Formula; Space group; Case; Theory; Calculated maximum gap around the Fermi energy [eV]; Calculated ε(lowest unoccupied) − ε(highest occupied) [eV]
SnSi₂Ge₃; I-4m2, #119; -; SCAN; 0.380; 0.380
Na₃SbO₃; I-43m, #217; P on the O site (P_O), sublattice concentration 1/12; DFT (PBE); 1.482; 0.230